Calculated properties

Q: What does r²SCAN+rVV10 give for a free-standing Hf0.5Zr0.5O2 slab (parent phase: tetragonal P42/nmc, orientation: (100), cation layers: 8) (3.6 × 3.6 × 5.2 Å cell setting, Hf/Zr ordered in alternate layers, 1 O removed per 37 Å² of each surface and 2 F added per atom removed) (remark: not checked against measurements; it may have no barrier to the lower form; only metastable)?
A: The CN_eff (cation layer 1 from the surface, two-face average) is 5.7, the CN_eff (cation layer 2 from the surface, two-face average) is 7.0, the CN_eff (cation layer 3 from the surface, two-face average) is 6.5 and the CN_eff (cation layer 4 from the surface, two-face average) is 6.7.